First-principles data

## tetragonal Zn₄Sb₂Te₃(100) surface in P4̄m2, no. 115
r²SCAN+rVV10 results
surface energy: 0.41 J/m2